Computed values

According to DD-PBE0 on HSE06 geometries, a nearest-neighbor H<sub>i</sub>–H<sub>i</sub> pair in cubic Y<sub>2</sub>O<sub>3</sub> (space group Ia-3) (charge -1, spin 1/2, about C3 symmetry, nucleus: Y with 6 O at 2.26 to 2.32 Å and 1 H at 2.46 Å, 2.46 Å from the atom with the most spin, mean of 3 alike) (remark: this charge is never the stable one; the isotropic part lacks core polarization) has a ⁸⁹Y Fermi contact coupling a<sub>iso</sub> of 7.92 MHz and an Y-89 axial HFCC b (A∥ = a<sub>iso</sub> + 2b) of -0.21 MHz.